Relaxed structures from a DFT study of interstitial Fe in MgZn7Se8 (F-43m)

They can include metastable forms and reference structures, such as a clean host or a free molecule. Learned potentials proposed many of the starting structures, and made any amorphous part.

A periodic cell (FeMg4Se32Zn28, net moment 2 μB), relaxed in HSE06:
65
Lattice="0 11.4043 0 -11.4043 0 0 0 0 11.4043" pbc="T T T"
Zn -8.583 2.845 0.003
Zn -0.006 5.668 0.014
Zn -5.816 0.073 0.051
Zn -2.83 8.51 0.079
Se -9.973 1.439 1.446
Se -4.302 1.437 1.424
Se -7.169 4.245 1.431
Se -1.444 4.257 1.429
Se -9.991 7.112 1.415
Se -7.168 9.964 1.424
Se -4.266 7.113 1.466
Se -1.434 9.947 1.465
Zn -0.015 2.835 2.844
Zn -8.576 5.678 2.833
Zn -5.727 8.534 2.814
Zn -0.017 8.525 2.85
Zn -2.874 11.391 2.815
Zn -5.744 2.838 2.85
Zn -2.86 5.685 2.861
Zn -8.573 11.397 2.857
Se -9.966 4.236 4.235
Se -4.304 4.269 4.248
Se -10.006 9.972 4.248
Se -4.287 9.951 4.178
Se -7.153 1.416 4.265
Se -1.468 1.429 4.254
Se -7.167 7.136 4.251
Se -1.482 7.156 4.251
Zn 0.001 0.04 5.635
Zn -5.785 5.66 5.634
Zn -8.57 2.828 5.683
Zn -2.87 2.884 5.686
Mg -0.015 5.697 5.682
Zn -8.618 8.537 5.679
Zn -2.925 8.584 5.655
Mg -5.669 11.354 5.742
Se -10.01 1.429 7.11
Se -4.303 1.544 7.123
Se -1.433 4.223 7.14
Se -7.168 4.274 7.112
Se -4.258 6.981 7.111
Se -9.95 7.107 7.145
Se -1.312 9.927 7.118
Se -7.273 9.98 7.099
Fe -3.326 9.03 8.185
Zn -2.961 0.069 8.499
Zn -5.777 8.637 8.455
Zn -8.615 11.401 8.54
Zn -0.018 2.832 8.556
Zn -5.739 2.89 8.553
Zn -2.832 5.61 8.572
Zn -8.56 5.691 8.565
Zn -11.341 8.5 8.576
Se -7.171 1.438 9.945
Se -1.49 1.429 9.922
Se -7.145 7.179 9.905
Se -4.268 4.227 9.975
Se -9.991 4.264 9.973
Se -1.433 7.107 9.978
Se -9.951 9.938 9.97
Se -4.299 9.974 10.173
Zn -2.862 2.827 11.401
Mg -5.725 5.715 11.382
Zn -8.555 8.524 11.39
Mg -0.021 11.397 11.384

A periodic cell (FeMg4Se32Zn28, charge +4), relaxed in HSE06:
65
Lattice="0 11.4043 0 -11.4043 0 0 0 0 11.4043" pbc="T T T"
Zn -8.539 2.856 0.014
Zn -2.828 8.549 0.015
Se -9.906 1.432 1.433
Se -7.159 4.278 1.425
Se -4.253 7.182 1.433
Se -1.408 9.93 1.426
Se -9.944 7.145 1.457
Se -7.125 9.962 1.461
Se -4.162 1.523 1.554
Se -1.587 4.096 1.604
Zn -8.541 5.687 2.847
Zn -11.401 8.55 2.848
Zn -11.169 2.833 2.868
Zn -5.948 2.84 2.865
Fe -2.886 2.799 2.899
Zn -2.849 5.92 2.867
Zn -5.687 8.541 2.854
Zn -2.853 11.14 2.86
Zn -8.545 11.402 2.852
Se -1.542 1.524 4.176
Se -4.159 4.144 4.176
Se -7.131 7.134 4.248
Se -9.951 9.957 4.247
Se -7.183 1.412 4.29
Se -9.908 4.268 4.271
Se -1.414 7.18 4.271
Se -4.272 9.903 4.291
Zn -8.546 2.85 5.705
Mg -11.362 5.725 5.714
Zn -8.54 8.547 5.719
Zn -2.833 8.542 5.704
Mg -5.712 11.377 5.732
Zn -2.845 2.836 5.963
Zn -5.971 5.982 5.992
Zn -11.103 11.115 5.991
Se -9.951 1.455 7.149
Se -7.127 4.241 7.146
Se -4.228 7.136 7.15
Se -1.441 9.96 7.145
Se -4.27 1.413 7.203
Se -1.408 4.275 7.176
Se -9.923 7.164 7.172
Se -7.155 9.933 7.174
Zn -5.686 2.849 8.565
Zn -11.399 2.856 8.557
Zn -8.534 5.708 8.554
Zn -2.829 5.686 8.557
Zn -5.698 8.549 8.56
Zn -11.38 8.552 8.555
Zn -8.541 11.388 8.56
Zn -2.833 11.402 8.563
Se -1.413 1.431 9.925
Se -4.254 4.27 9.926
Se -7.151 7.164 9.943
Se -9.924 9.934 9.944
Se -7.13 1.455 9.971
Se -9.944 4.247 9.963
Se -1.438 7.143 9.963
Se -4.228 9.959 9.971
Zn -11.071 6.018 11.09
Zn -5.968 11.119 11.127
Zn -2.848 2.834 11.184
Mg -5.695 5.726 11.382
Zn -8.534 8.554 11.4
Mg -11.362 11.393 11.382

A periodic cell (FeMg4Se32Zn28, charge +4, net moment 4 μB), relaxed in HSE06:
65
Lattice="0 11.4043 0 -11.4043 0 0 0 0 11.4043" pbc="T T T"
Zn -8.542 2.844 0.004
Zn -2.84 8.546 0.005
Se -9.911 1.432 1.439
Se -7.161 4.27 1.433
Se -4.251 7.178 1.44
Se -1.413 9.927 1.433
Se -4.227 1.455 1.467
Se -1.442 4.242 1.463
Se -9.954 7.134 1.45
Se -7.127 9.961 1.453
Zn -11.207 2.84 2.865
Zn -5.883 2.843 2.855
Fe -2.836 2.847 2.854
Zn -8.544 5.691 2.852
Zn -2.843 5.879 2.865
Zn -11.395 8.543 2.852
Zn -5.694 8.542 2.855
Zn -2.84 11.203 2.856
Zn -8.547 11.393 2.854
Se -1.447 1.456 4.248
Se -4.227 4.235 4.248
Se -7.169 1.426 4.277
Se -9.909 4.27 4.278
Se -7.121 7.133 4.265
Se -1.414 7.179 4.277
Se -4.259 9.92 4.279
Se -9.955 9.968 4.265
Zn -8.548 2.842 5.709
Mg -11.369 5.72 5.725
Zn -8.545 8.543 5.72
Zn -2.842 8.54 5.71
Mg -5.712 11.378 5.724
Zn -2.837 2.845 5.905
Zn -5.87 5.866 5.891
Zn -11.224 11.22 5.89
Se -9.953 1.441 7.145
Se -7.126 4.25 7.149
Se -4.243 7.134 7.146
Se -1.433 9.962 7.149
Se -4.257 1.426 7.188
Se -1.41 4.274 7.186
Se -9.92 7.168 7.179
Se -7.152 9.936 7.172
Zn -11.393 2.845 8.557
Zn -5.694 2.841 8.562
Zn -8.546 5.704 8.563
Zn -2.839 5.692 8.558
Zn -11.384 8.541 8.563
Zn -5.705 8.543 8.557
Zn -8.545 11.382 8.557
Zn -2.842 11.393 8.562
Se -1.416 1.43 9.93
Se -4.255 4.267 9.931
Se -7.151 7.164 9.946
Se -9.925 9.937 9.946
Se -7.125 1.439 9.974
Se -9.953 4.255 9.98
Se -1.429 7.135 9.98
Se -4.244 9.964 9.974
Zn -2.846 2.837 11.222
Zn -11.237 5.851 11.249
Zn -5.873 11.216 11.231
Mg -5.706 5.717 11.385
Zn -8.548 8.539 11.394
Mg -11.372 11.383 11.385

A periodic cell (FeMg4Se32Zn28, charge +3, net moment 5 μB), relaxed in DD-RSH-CAM:
65
Lattice="0 11.4043 0 -11.4043 0 0 0 0 11.4043" pbc="T T T"
Zn -5.715 0.01 0.007
Mg 0 0.01 0.022
Zn -0.011 5.716 0.007
Se -4.255 1.416 1.401
Se -1.412 4.256 1.401
Se -10.01 7.174 1.4
Se -7.17 10.013 1.4
Se -9.953 1.467 1.474
Se -7.102 4.322 1.487
Se -4.31 7.112 1.493
Se -1.464 9.958 1.464
Zn -2.862 0.003 2.849
Zn -8.564 0.013 2.857
Zn -5.704 2.652 2.86
Zn -0.006 2.861 2.853
Zn -8.773 5.722 2.855
Fe -5.71 5.713 2.89
Zn -2.655 5.691 2.866
Zn -0.02 8.564 2.853
Zn -5.73 8.77 2.86
Se -1.422 1.423 4.249
Se -10.002 10.002 4.25
Se -7.192 1.443 4.286
Se -9.981 4.232 4.281
Se -4.314 4.313 4.27
Se -7.112 7.114 4.267
Se -1.444 7.187 4.281
Se -4.234 9.98 4.277
Mg -5.705 0.013 5.694
Zn -0.013 0.007 5.715
Zn -8.587 2.839 5.735
Mg -0.005 5.714 5.694
Zn -2.846 8.578 5.729
Zn -2.67 2.666 5.894
Zn -5.718 5.711 5.945
Zn -8.753 8.753 5.889
Se -9.997 1.43 7.141
Se -1.434 9.991 7.138
Se -4.283 1.435 7.167
Se -7.174 4.252 7.17
Se -1.433 4.285 7.156
Se -9.986 7.14 7.164
Se -4.256 7.172 7.166
Se -7.137 9.991 7.156
Zn -2.853 5.701 8.55
Zn -8.572 0.013 8.562
Zn -5.702 2.854 8.556
Zn -0.006 2.855 8.567
Zn -8.571 5.725 8.56
Zn -5.727 8.573 8.555
Zn -0.017 8.573 8.565
Zn -2.855 11.402 8.572
Se -4.221 4.225 9.927
Se -7.198 7.201 9.934
Se -7.113 1.432 9.974
Se -1.442 1.442 9.957
Se -9.991 4.316 9.976
Se -1.432 7.115 9.974
Se -9.977 9.979 9.954
Se -4.314 9.989 9.979
Zn -8.71 2.714 11.242
Mg -5.702 5.718 11.184
Zn -2.727 8.696 11.255
Zn -2.835 2.833 11.381
Zn -8.589 8.589 11.383

A periodic cell (FeMg4Se32Zn28, charge +2, net moment 4 μB), relaxed in DD-RSH-CAM:
65
Lattice="0 11.4043 0 -11.4043 0 0 0 0 11.4043" pbc="T T T"
Mg -0.005 0.012 0.008
Se -4.262 1.414 1.404
Se -1.412 4.264 1.404
Se -10.01 7.162 1.405
Se -7.16 10.012 1.405
Se -9.958 1.466 1.465
Se -7.152 4.271 1.451
Se -4.262 7.16 1.456
Se -1.463 9.96 1.455
Zn -2.856 0.003 2.848
Zn -5.713 2.692 2.848
Zn -8.731 5.71 2.846
Zn -8.566 0.011 2.856
Zn -0.009 2.856 2.854
Fe -5.713 5.712 2.917
Zn -2.696 5.706 2.854
Zn -0.017 8.566 2.851
Zn -5.718 8.727 2.852
Se -7.186 1.445 4.279
Se -1.426 1.424 4.26
Se -9.978 4.235 4.276
Se -4.263 4.263 4.298
Se -7.163 7.162 4.297
Se -1.445 7.186 4.276
Se -10.002 10 4.26
Se -4.236 9.978 4.273
Mg -5.706 0.011 5.703
Zn -0.013 0.01 5.711
Zn -8.58 2.844 5.731
Mg -0.005 5.714 5.703
Zn -2.849 8.575 5.728
Zn -2.737 2.733 5.825
Zn -8.694 8.691 5.828
Zn -5.715 5.711 5.879
Se -9.996 1.43 7.139
Se -1.431 9.994 7.137
Se -4.272 1.447 7.169
Se -7.161 4.264 7.159
Se -1.444 4.273 7.16
Se -9.977 7.151 7.17
Se -4.266 7.159 7.155
Se -7.151 9.98 7.162
Zn -8.569 0.014 8.564
Zn -2.856 0.003 8.568
Zn -5.707 2.857 8.561
Zn -0.007 2.857 8.564
Zn -8.566 5.717 8.564
Zn -2.856 5.704 8.554
Zn -5.722 8.567 8.557
Zn -0.018 8.569 8.567
Se -4.234 4.237 9.938
Se -7.185 7.188 9.942
Se -7.123 1.435 9.977
Se -1.452 1.453 9.955
Se -9.991 4.302 9.979
Se -1.436 7.123 9.976
Se -9.97 9.971 9.953
Se -4.302 9.99 9.978
Zn -8.649 2.777 11.31
Mg -5.703 5.716 11.265
Zn -2.784 8.641 11.313
Zn -5.713 0.009 11.401
Zn -2.845 2.844 11.392
Zn -0.011 5.714 11.401
Zn -8.58 8.579 11.393

A periodic cell (FeMg4Se32Zn28, charge +1, net moment 3 μB), relaxed in DD-RSH-CAM:
65
Lattice="0 11.4043 0 -11.4043 0 0 0 0 11.4043" pbc="T T T"
Mg 0.001 0.013 0.009
Zn -8.58 2.843 0.001
Se -4.26 1.397 1.374
Se -1.4 4.261 1.377
Se -10.027 7.166 1.378
Se -7.168 10.027 1.382
Se -1.456 9.963 1.45
Se -9.959 1.465 1.464
Se -7.127 4.296 1.479
Se -4.284 7.139 1.481
Zn -2.858 0.007 2.846
Zn -5.69 2.736 2.82
Zn -8.684 5.734 2.819
Zn -2.747 5.679 2.826
Zn -5.742 8.682 2.824
Zn -8.57 0.008 2.861
Zn -0.015 2.86 2.854
Zn -0.018 8.562 2.853
Fe -5.699 5.722 3.337
Se -4.142 4.13 4.226
Se -7.289 7.283 4.223
Se -7.166 1.449 4.257
Se -1.43 1.429 4.274
Se -9.976 4.258 4.255
Se -1.454 7.162 4.254
Se -9.998 9.993 4.271
Se -4.258 9.977 4.252
Mg -5.705 0.018 5.692
Zn -0.014 0.006 5.702
Zn -8.568 2.857 5.693
Mg -0.006 5.718 5.692
Zn -2.863 8.562 5.689
Zn -2.751 2.754 5.844
Zn -5.717 5.703 5.829
Zn -8.669 8.671 5.838
Se -9.987 1.44 7.115
Se -7.158 4.266 7.145
Se -4.271 7.152 7.137
Se -1.443 9.984 7.116
Se -4.275 1.431 7.177
Se -1.421 4.28 7.17
Se -9.991 7.149 7.177
Se -7.144 9.999 7.169
Zn -2.861 5.706 8.549
Zn -8.572 0.033 8.56
Zn -11.39 2.853 8.565
Zn -5.71 2.86 8.559
Zn -8.564 5.715 8.563
Zn -5.721 8.56 8.552
Zn -0.034 8.573 8.562
Zn -2.854 11.388 8.566
Se -1.442 1.443 9.943
Se -4.252 4.254 9.942
Se -7.171 7.171 9.947
Se -9.976 9.978 9.94
Se -7.142 1.459 9.979
Se -9.965 4.283 9.983
Se -1.457 7.14 9.974
Se -4.288 9.966 9.976
Mg -5.705 5.716 11.342
Zn -5.717 0.007 11.368
Zn -2.846 2.843 11.374
Zn -0.013 5.714 11.368
Zn -8.58 8.577 11.382
Zn -2.841 8.583 11.393

A periodic cell (FeMg4Se32Zn28, net moment 2 μB), relaxed in DD-RSH-CAM with forces of up to 0.10 eV/Å left:
65
Lattice="0 11.4043 0 -11.4043 0 0 0 0 11.4043" pbc="T T T"
Zn -2.866 2.822 0.004
Zn -8.589 2.856 -0.001
Zn -5.816 0.077 0.07
Zn -2.851 8.53 0.123
Se -9.971 1.441 1.446
Se -4.305 1.439 1.433
Se -7.169 4.245 1.435
Se -1.445 4.268 1.408
Se -10.003 7.114 1.398
Se -7.176 9.971 1.434
Se -4.276 7.1 1.474
Se -1.424 9.953 1.474
Zn -0.019 2.843 2.836
Zn -8.583 5.683 2.827
Zn -5.734 8.538 2.812
Zn -0.004 8.53 2.848
Zn -2.874 11.398 2.813
Zn -8.57 -0.001 2.866
Zn -5.74 2.837 2.856
Zn -2.861 5.674 2.859
Se -9.965 4.229 4.236
Se -7.17 7.13 4.246
Se -1.469 7.144 4.239
Se -4.289 9.953 4.173
Se -7.137 1.406 4.276
Se -1.468 1.433 4.252
Se -4.305 4.264 4.252
Se -10.007 9.972 4.253
Zn -11.385 0.057 5.627
Zn -5.799 5.635 5.625
Zn -2.916 8.573 5.617
Zn -8.564 2.82 5.683
Zn -2.871 2.88 5.685
Mg -0.015 5.69 5.681
Zn -8.617 8.537 5.678
Mg -5.655 11.334 5.76
Se -10.006 1.433 7.113
Se -4.306 1.54 7.127
Se -1.426 4.216 7.135
Se -7.172 4.263 7.117
Se -4.274 6.938 7.081
Se -9.946 7.098 7.14
Se -1.275 9.946 7.113
Se -7.28 9.985 7.103
Fe -3.279 8.971 8.171
Zn -8.619 0.005 8.548
Zn -2.958 0.079 8.505
Zn -5.784 8.644 8.459
Zn -0.01 2.832 8.556
Zn -5.743 2.886 8.558
Zn -2.85 5.577 8.552
Zn -8.556 5.687 8.564
Zn -11.305 8.513 8.566
Se -1.482 1.433 9.931
Se -7.142 7.176 9.909
Se -1.485 7.154 9.941
Se -7.176 1.439 9.958
Se -4.273 4.223 9.983
Se -10.01 4.281 9.973
Se -9.949 9.944 9.984
Se -4.295 10.005 10.203
Mg -5.727 5.71 11.382
Zn -0.035 5.696 11.392
Zn -8.55 8.527 11.399
Mg -0.023 11.401 11.389

A periodic cell (FeMg4Se32Zn28, charge +4), relaxed in DD-RSH-CAM:
65
Lattice="0 11.4043 0 -11.4043 0 0 0 0 11.4043" pbc="T T T"
Zn -2.845 8.54 0.002
Se -9.914 1.431 1.432
Se -4.259 1.421 1.436
Se -7.158 4.268 1.434
Se -1.413 4.283 1.43
Se -9.958 7.13 1.44
Se -4.254 7.171 1.441
Se -1.413 9.929 1.429
Se -7.122 9.964 1.44
Fe -2.83 2.838 2.849
Zn -11.239 2.856 2.849
Zn -5.864 2.836 2.866
Zn -8.546 5.7 2.857
Zn -2.839 5.851 2.864
Zn -11.401 8.539 2.856
Zn -5.706 8.541 2.856
Zn -2.843 11.222 2.864
Zn -8.559 11.378 2.853
Se -7.178 1.417 4.281
Se -1.409 1.43 4.277
Se -9.909 4.267 4.279
Se -4.249 4.264 4.278
Se -7.118 7.131 4.274
Se -1.417 7.175 4.286
Se -4.263 9.919 4.284
Se -9.966 9.965 4.271
Zn -8.55 2.843 5.73
Mg -11.37 5.715 5.72
Zn -8.546 8.549 5.714
Zn -2.846 8.54 5.727
Mg -5.706 11.389 5.723
Zn -5.782 5.793 5.805
Zn -11.309 11.305 5.802
Zn -2.841 2.847 5.887
Se -9.962 1.43 7.143
Se -7.107 4.261 7.139
Se -4.252 7.132 7.149
Se -1.423 9.971 7.138
Se -4.255 1.421 7.192
Se -1.407 4.278 7.183
Se -9.922 7.163 7.167
Se -7.142 9.944 7.162
Zn -8.533 5.705 8.547
Zn -11.389 8.549 8.55
Zn -11.393 2.846 8.565
Zn -5.701 2.844 8.568
Zn -2.843 5.7 8.563
Zn -5.708 8.546 8.56
Zn -8.55 11.384 8.556
Zn -2.843 11.379 8.571
Se -1.414 1.426 9.937
Se -4.254 4.269 9.939
Se -9.929 9.937 9.946
Se -7.119 1.425 9.972
Se -9.947 4.269 9.971
Se -1.417 7.136 9.975
Se -7.141 7.156 9.952
Se -4.253 9.96 9.978
Zn -2.84 2.842 11.252
Zn -11.314 5.776 11.32
Zn -5.79 11.296 11.315
Zn -8.542 2.843 11.398
Mg -5.702 5.712 11.398
Zn -8.543 8.544 11.399
Mg -11.374 11.384 11.39

A periodic cell (FeMg4Se32Zn28, charge +4, net moment 4 μB), relaxed in DD-RSH-CAM:
65
Lattice="0 11.4043 0 -11.4043 0 0 0 0 11.4043" pbc="T T T"
Zn -8.541 2.843 0.001
Zn -2.841 8.547 0.002
Se -9.913 1.421 1.427
Se -7.158 4.283 1.42
Se -4.263 7.175 1.428
Se -1.4 9.929 1.42
Se -4.233 1.449 1.462
Se -1.438 4.246 1.458
Se -9.954 7.133 1.453
Se -7.126 9.962 1.455
Zn -11.185 2.841 2.865
Zn -5.905 2.843 2.854
Fe -2.838 2.845 2.857
Zn -8.543 5.692 2.852
Zn -2.843 5.902 2.866
Zn -11.394 8.545 2.852
Zn -5.696 8.541 2.855
Zn -2.84 11.181 2.856
Zn -8.548 11.391 2.853
Se -7.168 1.414 4.289
Se -1.444 1.45 4.254
Se -4.233 4.238 4.254
Se -9.91 4.282 4.29
Se -7.119 7.132 4.265
Se -1.402 7.178 4.29
Se -4.27 9.921 4.291
Se -9.956 9.97 4.265
Zn -8.549 2.841 5.712
Mg -11.364 5.725 5.729
Zn -8.545 8.543 5.716
Zn -2.843 8.539 5.713
Mg -5.716 11.374 5.728
Zn -2.836 2.846 5.929
Zn -5.865 5.861 5.888
Zn -11.228 11.225 5.887
Se -9.955 1.441 7.144
Se -7.124 4.247 7.148
Se -4.242 7.133 7.145
Se -1.436 9.963 7.148
Se -4.269 1.414 7.186
Se -1.397 4.287 7.184
Se -9.922 7.165 7.178
Se -7.148 9.94 7.169
Zn -11.391 2.845 8.556
Zn -5.696 2.84 8.562
Zn -8.546 5.699 8.563
Zn -2.839 5.694 8.557
Zn -11.388 8.542 8.563
Zn -5.699 8.543 8.556
Zn -8.545 11.387 8.556
Zn -2.843 11.391 8.562
Se -1.405 1.418 9.931
Se -4.267 4.279 9.933
Se -7.148 7.162 9.948
Se -9.927 9.94 9.949
Se -7.124 1.44 9.975
Se -9.954 4.253 9.982
Se -1.431 7.134 9.982
Se -4.244 9.965 9.975
Zn -2.847 2.837 11.198
Zn -5.869 11.22 11.234
Zn -11.239 5.849 11.251
Mg -5.709 5.721 11.379
Zn -8.548 8.539 11.397
Mg -11.368 11.379 11.379
